DFT (r2SCAN) gives Th3Pt4 in R-3 a net magnetization of 0.0 Bohr magnetons per atom. r2SCAN+rVV10 predicts that Ga₅Zn₆SbSe₁₆ in P4̄ has a B0 of 47 GPa. DFT (PBEsol) predicts that Y6Nb3C8 in P-31m (compare: mixture) has a band gap calculated with the PBEsol functional of 0.00 eV. r2SCAN+rVV10 predicts that SrSeO₃ in Pnma has a B0 of 61 GPa.